formula	symmetry	case	method	remark	result	lab value
CaFe2ScN3	Pmmm	-	DFT-r2SCAN	-	density ρ 4.51 g/cc; E_compound − E_competing phases 159 meV per atom; atomisation energy per atom 5.12 eV atom⁻¹; N(EF) 0.26 per eV per atom	-
Sr6Ge	C2/m	-	DFT-r2SCAN	the magnetic order is undecided	net magnetization 0.03 μB/atom	-
Mg2Ga2O3	P-3m1	-	DFT-r2SCAN	-	density ρ 4.82 g/cc; E_compound − E_competing phases 78 meV per atom; atomisation energy per atom 4.65 eV atom⁻¹; N(EF) 0.07 per eV per atom	-
IrN2O7	Cm	-	r²SCAN+rVV10	-	cell volume per atom 14.3 Å³/atom	-
Mn3Pd(10-14) surface	R-3m	-	DFT-r2SCAN	-	E_surf 1.65 J m⁻²	-
SrPtH3(2 1 0) surface	Pm-3m	-	DFT-r2SCAN	-	work function 3.34 eV	-
Y4GaN5	Pca2_1	-	DFT-r2SCAN	-	cell volume per atom 14.1 Å³/atom	-
KBaLaTi2ReO9	P4mm	-	r²SCAN+U	-	ΔEf -3.04 eV atom⁻¹	-
Sr2CoTeSe5	Pnma	-	DFT-r2SCAN	-	computed band gap 1.10 eV	-
simple cubic Sn	-	non-spin-polarized	DFT-r2SCAN	-	density ρ 6.91 g/cc; atomisation energy per atom 3.12 eV atom⁻¹; N(EF) 0.545 per eV per atom	Sn (white, I41/amd): density 7.304 g/cm³ (293.15 K); Sn (β (body-centered tetragonal), I41/amd): cohesive energy 3.1 eV per atom
NbBi2Sb	Cm	-	r²SCAN+rVV10	-	cell volume per atom 29.4 Å³/atom	-
Ba3MnIr3O14	Cm	-	DFT-r2SCAN	-	density ρ 7.46 g/cc; E_compound − E_competing phases 289 meV per atom; atomisation energy per atom 4.79 eV atom⁻¹; N(EF) 0.28 per eV per atom	-
La4RuPt3	Pmm2	-	DFT-r2SCAN	-	shear modulus μ 22 GPa; tensile modulus 61 GPa	-
SrCdAlF7	Pnma	-	DFT-r2SCAN	-	ΔEf -3.56 eV atom⁻¹	-
LaMg2MnGaP4	Pnma	-	r²SCAN+rVV10	-	ΔEf -0.82 eV atom⁻¹	-
Li4HgNiO3	P4/mmm	-	DFT-r2SCAN	-	cell volume per atom 10.5 Å³/atom	-
BaSrPrSbO6	F-43m	-	DFT-r2SCAN	4f moments left out	net magnetization 0.00 μB/atom	-
La4Y4Sc7AlO24	P1	-	DFT-HSE06	-	computed band gap 6.09 eV	-
Ni3SiO5	P-1	-	r²SCAN+U	the magnetic order is undecided	maximum local magnetic moment 1.71 Bohr magnetons; magnetisation μ0M 0.14 T; energy by which FM order is favored over the best competing order -43 meV per magnetic atom	-
LaAlO3	P-1	-	DFT-r2SCAN	-	computed smallest direct band-gap energy Eg,dir 4.98 eV	LaAlO3 (perovskite, R-3c): band gap 5.6 eV
Ti7Mn8Sn5	P4/m	-	DFT-r2SCAN	-	cell volume per atom 17.2 Å³/atom	-
CaAuOF	R3m	-	DFT-HSE06	-	computed smallest direct band-gap energy Eg,dir 4.17 eV	-
Mo2S5	C2/c	-	r²SCAN+rVV10	-	net magnetization 0.00 μB/atom	-
NiMnO2	Pmma	-	r²SCAN+U	-	ΔEf -1.50 eV atom⁻¹	-
MgCu2Ag	P3	-	DFT-r2SCAN	-	cell volume per atom 15.0 Å³/atom	-
Hf2GeO2	Imma	non-spin-polarized	DFT-r2SCAN	-	ΔEf -2.50 eV atom⁻¹	-
Sr3ZrSe5	C2/m	-	DFT-r2SCAN	-	computed band gap 1.78 eV	-
inverse spinel NiMn2O4	P4_122	-	r²SCAN+U	-	shear modulus μ 58 GPa; tensile modulus 158 GPa	-
Sc6Si	P2_1	-	DFT-r2SCAN	the magnetic order is undecided	maximum local magnetic moment 0.47 Bohr magnetons; magnetisation μ0M 0.18 T; spin polarization ratio at the Fermi energy (absolute value) 4 %; energy by which FM order is favored over the best competing order 0.0 meV per magnetic atom	-
Ba2Zn4Mn2As2Te5(1 0 3) surface	I-4m2	-	r²SCAN+rVV10	may be polar	E_surf 0.69 J m⁻²	-
YW4B	C2/m	-	DFT-r2SCAN	the magnetic order is undecided	net magnetization 0.01 μB/atom	-
D03 Fe3Ge	-	-	DFT-r2SCAN	-	ΔEf -0.01 eV atom⁻¹	-